Formula	Symmetry	Functional	Lowest zone-center optical phonon frequency (negative if imaginary) [cm^-1]
CuHg2GaTe4	I-4	r2SCAN	28.00
WFeIr2	P4/mmm	HSE06	91.32
BaMoS3	Pm-3m	PET-MAD-S 1.6 (machine-learned potential)	65.03
PdNi2	P-3m1	MACE-MPA-0 (machine-learned potential)	97.18
Ni2TaAl	P4/mmm	PET-OMat-S (machine-learned potential)	133.6
Zr2Al2C3	C2/m	MACE-MPA-0 (machine-learned potential)	124.0
Fe2Mn	Cmcm	PBEsol	141.9
Pt2Ni2CoRu3	I4mm	SevenNet-0 (machine-learned potential)	-86.45